Q: What does DFT (r2SCAN) give for PtPdFe [C2/c, monoclinic]?
A: The N(E<sub>F</sub>) is 0.52 per eV per atom.

Q: What does r2SCAN+rVV10 give for C<sub>6</sub>H<sub>8</sub>AgBrN<sub>2</sub> [P2<sub>1</sub>/c, monoclinic]?
A: The mean Bader atomic volume of silver is 21.7 Å^3, the mean Bader atomic volume of carbon is 9.8 Å^3, the mean Bader atomic volume of nitrogen is 13.7 Å^3, the mean Bader atomic volume of hydrogen is 5.6 Å^3 and the mean Bader atomic volume of bromine is 37.6 Å^3.

Task: estimate the r2SCAN+rVV10 result for Sn<sub>2</sub>Cs<sub>3</sub>Br<sub>9</sub> [P-3m1, trigonal].
Answer: D(E<sub>F</sub>) with spin-orbit interaction 0.02 per eV per atom

Q: What does DFT (r2SCAN) give for In<sub>9</sub>LaCa<sub>2</sub> [P4/mmm, tetragonal]?
A: The width of the hyperbolic frequency range is 0.00 eV and the average interband contribution to Im(ε) in the 800–2500 nm range is 58.